Calculated properties

1. PbCdSSe (P4/mmm, tetragonal): DFT-PBEsol density of states within about 0.2 eV of the Fermi level 0.154 states/eV per atom, mean Fermi velocity 6.808 10⁵ m/s
2. HfTi3Nb2N6 (P3m1), at 4 GPa: DFT-PBEsol computed band gap 0.00 eV
3. In4AsSb3 (R3m, rhombohedral): DFT-PBE (remark: doubtful) density of states within about 0.2 eV of the Fermi level 0.044 states/eV per atom
4. AuPd (P6_3/mmc, hexagonal): MACE-MPA-0 (machine-learned potential) volume 20.3 Å³ per atom
5. WMo3O12 (Pm, monoclinic), under biaxial strain of -1% in the (001) plane: rev-vdW-DF2 lattice constant a 3.830 Å, lattice constant b 3.684 Å, lattice constant c 14.41 Å, density 5.419 g/cm³, mean distance to the nearest neighbour 1.776 Å, shortest distance from Mo to its first shell of neighbours 1.680 Å
6. orthorhombic ZnSiN2, [001] axis strained by -3%, remaining dimensions unchanged: GLLB-SC mean electron mass 0.35 electron masses
7. SrCaTi2O6 (Cmmm, orthorhombic), cell parameters taken from SrCaZr2O6: hybrid DFT (HSE06) computed band gap 2.97 eV
8. HfTaTi2Si4 (Pm): DFT-PBEsol energy of formation -0.77 eV per atom
9. LaGa2N3 (P-3m1, trigonal): DFT-PBE volume 12.7 Å³ per atom
10. InAlSe3 (Cm): PBE+D3(BJ) mean electron mass 0.37 electron masses
11. MgIr2O4 (Fd-3m): DFT-PBE lowest optical phonon at the zone centre (negative if imaginary) 127.7 cm⁻¹
12. Cr4NbN5 (Immm, orthorhombic): DFT-PBEsol density of states within about 0.2 eV of the Fermi level 0.683 states/eV per atom, spin polarisation near the Fermi level 46.11 %, largest spin moment on one atom 2.368 μB